Calculated properties

Formula & Symmetry & Case & Method & Remark & Substitution energy [eV] \\
\hline
CdZn3S2Te2 & P-4m2 & As substituting for S, 1 in 8 & hybrid DFT (HSE06) & doubtful: it includes the strain energy of another functional's geometry & 2.25 \\